formula  space group  case  theory  remark  result
As$_{4}$CaO$_{8}$Sr  Cm  -  rev-vdW-DF2  -  volume per atom 16.2 Å³/atom
Sn6Si3C  I-4m2  at 2 GPa  LAK  doubtful  DOS near E$_{F}$ (about ±0.2 eV) 0.182 states/eV per atom
orthorhombic nickel monogermanide  -  +2% equibiaxial strain in (001)  DFT (r2SCAN)  -  DOS near E$_{F}$ (about ±0.2 eV) 0.265 states/eV per atom; average in-plane stress (tensile positive) 4.756 GPa
Ge$_{4}$Nb$_{2}$TiZr$_{3}$  Amm2  sheared by +6.75% between the [001] and [010] axes  BEEF-vdW  -  DOS near E$_{F}$ (about ±0.2 eV) 0.506 states/eV per atom
Co$_{2}$Ni$_{3}$Pd$_{2}$  Imm2  -  PET-OMat-S (machine-learned potential)  -  volume per atom 12.2 Å³/atom
Au$_{3}$In$_{3}$Ni$_{3}$Pd  P3m1  -1.6% equibiaxial strain in (0001)  DFT (PBEsol)  -  volume per atom 16.6 Å³/atom
Ba$_{6}$O$_{8}$Sn  Fm-3m  +1.5% equibiaxial strain in (001)  DFT (r2SCAN)  -  volume per atom 21.3 Å³/atom
GaMgPt  I4mm  -  DFT (PBEsol)  -  C13 84.49 GPa; C33 139.2 GPa; C44 80.23 GPa; ν (Hill average) 0.346